Computed values

[rev-vdW-DF2] trigonal MoSeTe in P3m1, trigonal, +0.75% biaxial strain in the (0001) plane: strain-induced change in total energy = 1.312 meV atom⁻¹, average in-plane stress (tensile positive) = 1.277 GPa